NbVCo10 in C2/m was studied in DFT-r2SCAN (remark: doubtful), where its V/N equals 11 Å3/atom.

MoVB4 in P6/mmm was studied in DFT-PBEsol, where its electronic DOS in a window of about ±0.2 eV centered on the Fermi energy equals 0.405 states/eV per atom, its G_H equals 204.9 GPa, its aggregate Young's modulus Y (VRH) equals 504.3 GPa, its elastic stiffness constant C11 equals 653.6 GPa, its elastic stiffness constant C12 equals 142.7 GPa and its elastic stiffness constant C13 equals 193.4 GPa.

Within r2SCAN+rVV10, Sn3MgO4 in Amm2 is found to have a calculated energy gap of 1.1 eV.

Within PET-OMAD-S (machine-learned potential), Mg5ZnO6 in P-6m2 (-1% biaxial strain in the (11-20) plane) is found to have a Tr(κ_L)/3 at 300 K of 26.10 W m⁻¹ K⁻¹, a phonon thermal conductivity perpendicular to the c-axis at 300 K of 24.20 W m⁻¹ K⁻¹, a c-axis lattice thermal conductivity at 300 K of 29.92 W m⁻¹ K⁻¹ and an average lattice thermal conductivity of the isotopically pure crystal at 300 K of 27.18 W m⁻¹ K⁻¹.

CaCuSi2 in P6_3/mmc was studied in AM05 (remark: doubtful: the k-mesh, or the interpolation on it, may be too coarse), where its electronic DOS in a window of about ±0.2 eV centered on the Fermi energy equals 0.316 states/eV per atom.

Within DFT-r2SCAN, Fe8Co3Ni in C2/m is found to have a total magnetic moment per atom of 2.4 μ_B/atom.

Measurements on Ti2O3 (R-3c) find a = 5.148, c = 13.63 Å (corundum type) and a density of 4486 kg/m³, or 4.486 g/cm³ (corundum, calculated density). corundum-type titanium(III) oxide in R-3c was studied in DFT-r2SCAN, where its lattice constant a equals 5.095 Å, its cell parameter along the c axis equals 13.77 Å, its D_calc equals 4.628 g/cm3 and its average nearest-neighbour interatomic distance equals 2.013 Å.

InAl5P6 in P3m1 was studied in DFT (LDA), where its directional harmonic mean hole mass ⟨1/m_h*⟩⁻¹ equals 0.371 m0.

NaCuSe in Cmcm was studied in r2SCAN+D3(BJ)-ATM, where its ε_s equals 10.

Within DFT-r2SCAN, Ba4SbCl5 in Immm is found to have a V/N of 38 Å3/atom.

Mg2SiSe4 in I-42m was studied in r2SCAN+SOC (remark: doubtful), where its directional harmonic mean hole mass ⟨1/m_h*⟩⁻¹ equals 1.268 m0.

Cd2PAt in I-42d was studied in N12-SX, where its calculated energy gap equals 1.6 eV.

Within rVV10, ordered Sn0.25Ge0.75S in Pm (+1.2% biaxial strain in the (001) plane) (remark: without LO-TO splitting) is found to have a maximum zone-center phonon frequency (no LO-TO splitting) of 303 cm^-1.

RuO2 in Pa-3 was studied in DFT-r2SCAN, where its frequency of the lowest Γ-point optical mode (negative values denote imaginary frequencies) equals 214.9 cm^-1.

Within DFT-r2SCAN, Nb4W5 in P-3m1 is found to have a frequency of the lowest Γ-point optical mode (negative values denote imaginary frequencies) of 110.7 cm^-1.

ordered Sn0.25Ge0.75Se0.75Te0.25 in Pm (-1.6% biaxial strain in the (001) plane) was studied in rVV10, where its frequency of the lowest Γ-point optical mode (negative values denote imaginary frequencies) equals 26.20 cm^-1.

Mg2Ru3In in Cmmm was studied in DFT-PBEsol, where its ΔE_f equals 0.2 eV/atom.

Within DFT-r2SCAN, L13 Pt3Cu is found to have an electron-phonon coupling strength λ of 0.288 and a mean free path of electrons at 300 K of 10.86 nm.

Within DFT-r2SCAN, Tl2Pb2S3 in C2/m is found to have a V/N of 29 Å3/atom.

Within DFT-PBEsol, Cr2MoRu in R-3m is found to have a D_calc of 9.716 g/cm3, an average nearest-neighbour interatomic distance of 2.555 Å, a lattice constant a of 4.175 Å, a cell parameter along the c axis of 10.23 Å and a mean Ru-site bond distance (CN = 8) of 2.556 Å.

Within DFT (LDA), CsNa2ScCl6 in R3 is found to have a V/N of 26 Å3/atom.

Ba2GaTaO6 in Fm-3m was studied in DFT-PBEsol, where its frequency of the lowest Γ-point optical mode (negative values denote imaginary frequencies) equals 125.8 cm^-1.

Sc2MoZn5 in I4mm was studied in DFT-PBEsol, where its electronic DOS in a window of about ±0.2 eV centered on the Fermi energy equals 0.747 states/eV per atom, its G_H equals 28.36 GPa, its aggregate Young's modulus Y (VRH) equals 78.12 GPa, its elastic stiffness constant C11 equals 119.6 GPa, its elastic stiffness constant C12 equals 104.8 GPa and its elastic stiffness constant C13 equals 91.80 GPa.

Within DFT-r2SCAN, ordered BeMgSe1.5Te0.5 in R3m (remark: without LO-TO splitting) is found to have a maximum zone-center phonon frequency (no LO-TO splitting) of 550 cm^-1.

HgZn3SeTe3 in R3m (on the lattice of HgZn3STe3) was studied in DFT-HSE06, where its calculated energy gap equals 0.8 eV.

Within SevenNet-l3i5+D3(BJ) (machine-learned potential), CdV2O6 in Amm2 is found to have a frequency of the lowest Γ-point optical mode (negative values denote imaginary frequencies) of 29.58 cm^-1.

Within DFT (LDA), Hf2PdAl3 in R-3m (on the lattice of Hf2NiAl3) is found to have an electronic DOS in a window of about ±0.2 eV centered on the Fermi energy of 0.904 states/eV per atom.

Within DFT (LDA), Rh7Ga in Fm-3m (+0.8% uniaxial strain along [001]) is found to have an electronic DOS in a window of about ±0.2 eV centered on the Fermi energy of 1.075 states/eV per atom.

Ti4IrAg in P4/mmm was studied in PET-OMat-S (machine-learned potential), where its V/N equals 17 Å3/atom.

Within DFT-HSE06, Ca2AlNbO6 in I4/m is found to have a frequency of the lowest Γ-point optical mode (negative values denote imaginary frequencies) of -103.0 cm^-1.

Within PET-MAD-S 1.6 (machine-learned potential), cubic perovskite strontium metasilicate (-2.4% uniaxial strain along [110]) is found to have a Tr(κ_L)/3 at 300 K of 15.78 W m⁻¹ K⁻¹ and an average lattice thermal conductivity of the isotopically pure crystal at 300 K of 15.87 W m⁻¹ K⁻¹.

Sc2Se in P63mc was studied in DFT-HSE06, where its frequency of the lowest Γ-point optical mode (negative values denote imaginary frequencies) equals 52.82 cm^-1.